First-principles data

Q: What does DFT-r2SCAN give for a Re_Cu center in copper dialuminide (I4/mcm)?
A: The Bader charge of Re is -4.57 e, the magnetic moment of Re is 0 μB, the relaxation volume is 7.3 Å³, the shortest Re-Cu distance is 2.51 Å and the shortest Re-Al distance is 2.56 Å.

Task: estimate the DFT-r2SCAN result for a single interstitial Re atom in a-Ir45Ta55 (relaxed from the largest voids, mean over sites) (remark: a learned potential made the glass).
Answer: Bader charge of Re (at the easiest hop's saddle) -0.57 e, Bader volume of Re (at the easiest hop's saddle) 17.9 Å³, magnetic moment of Re (at the easiest hop's saddle) 0 μB and distance from Re to its nearest atom (at the easiest hop's saddle) 2.49 Å